DFT results

r²SCAN run on Y3NiAlS7 (P63) finished: highest mode slope = 6.7 cm-1/GPa, highest mode Gruneisen parameter = 0.93, least Gruneisen parameter of modes from 50 cm-1 = -1.1, bulk modulus = 67 GPa
r2SCAN with spin–orbit coupling run on Ag2ZnScF7 (Imm2), electrons finished: highest power factor over relaxation time (300 K) = 3.2 ×10¹⁰ W/(m K² s), highest power factor over relaxation time (600 K) = 8.8 ×10¹⁰ W/(m K² s), highest power factor over relaxation time (900 K) = 16 ×10¹⁰ W/(m K² s)
HSE06 with spin–orbit coupling run on monoclinic Mg2TaN3 (No. 12), conduction electrons finished: Seebeck coefficient at 600 K (doping 1e+18 per cm³) = -499 μV/K, Seebeck coefficient at 600 K (doping 1e+19 per cm³) = -305 μV/K, Seebeck coefficient at 600 K (doping 1e+20 per cm³) = -145 μV/K, Seebeck coefficient at 600 K (doping 1e+21 per cm³) = -74 μV/K
r²SCAN run on tetragonal Sr5Au2O8 (No. 139), evaluated at temperature T = 600 K finished: median free path (heat carriers) = 9.5 nm, median speed (heat carriers) = 2.8 km/s, median lifetime (heat carriers) = 3.2 ps
HSE run on rhombohedral Sr7Sn(BO3)6 (No. 148) finished: electronic permittivity = 2.88, refractive index = 1.70, birefringence = 0.009, reflectance below the gap = 0.067, electronic polarisability = 38.1 Å³ per formula unit
HSE06 with spin–orbit coupling run on triclinic ReTe2 (No. 2) finished: undoped conductivity over relaxation time (600 K) = 0.0039 ×10¹⁸ per Ω m s, undoped conductivity over relaxation time (900 K) = 0.091 ×10¹⁸ per Ω m s
r²SCAN run on triclinic Ag2Pd(SO4)2 (No. 2) (remark: without LO-TO splitting) finished: highest zone-center phonon frequency = 1191 cm⁻¹
r2SCAN with spin–orbit coupling run on tetragonal Mg2SnSiP4 (No. 82), valence-band holes finished: Seebeck coefficient at 600 K (doping 1e+18 per cm³) = 724 μV/K, Seebeck coefficient at 600 K (doping 1e+19 per cm³) = 526 μV/K, Seebeck coefficient at 600 K (doping 1e+20 per cm³) = 332 μV/K, Seebeck coefficient at 600 K (doping 1e+21 per cm³) = 157 μV/K
r²SCAN run on trigonal GaAlTeS (No. 156) (remark: signs depend on the cell's orientation) finished: second-harmonic coefficient (d22) = 22.2 pm/V, second-harmonic coefficient (d31) = -12.7 pm/V, second-harmonic coefficient (d33) = 6.56 pm/V
r²SCAN run on hexagonal CaNb4O11 (No. 182) (remark: without LO-TO splitting) finished: highest zone-center phonon frequency = 883 cm⁻¹
r²SCAN run on monoclinic Li3Ba2NbN4 (No. 15) finished: nearest neighbours (Nb–N) = 1.95 Å, nearest neighbours (Li–N) = 1.99 Å, nearest neighbours (Ba–N) = 2.78 Å
r2SCAN with spin–orbit coupling run on monoclinic RhSiTe (No. 14) (remark: The undoped crystal's own electrons and holes change the coefficient by 10 μV/K or more up to 10¹⁸ per cm³ at 600 K and up to 10¹⁹ at 900 K, and the second set's often at heavier doping and lower temperature too. Those values hang on the gap, and on giving electrons and holes the same relaxation time. r2SCAN usually makes a gap too narrow. HSE06 gives these bands a gap of 0.95 eV) finished: undoped carriers of each sign (300 K) = 8.6e+13 per cm³, undoped carriers of each sign (600 K) = 1.7e+17 per cm³, undoped carriers of each sign (900 K) = 3.6e+18 per cm³